Simulation summary

r²SCAN+rVV10 run on C12H8N4Nd2O14 in C2/c finished: hole DOS mass mdh = 3.6 m0, effective DOS Nv (T = 300 K) = 1.7e+20 cm^-3, splitting of the top two valence bands = 0.00 eV
r²SCAN+rVV10 run on ThAg2Br8 in C2/m finished: hole DOS mass mdh = 3.7 m0, effective DOS Nv (T = 300 K) = 1.8e+20 cm^-3, splitting of the top two valence bands = 0.00 eV
r²SCAN+rVV10 run on InPbS2Br in P21/m finished: hole DOS mass mdh = 2.9 m0, effective DOS Nv (T = 300 K) = 1.2e+20 cm^-3, splitting of the top two valence bands = 0.20 eV
r²SCAN+rVV10 run on NpTlSe2F in P21/m finished: hole DOS mass mdh = 6.0 m0, effective DOS Nv (T = 300 K) = 3.6e+20 cm^-3, spacing between the uppermost valence band and the next one of like spin = 0.00 eV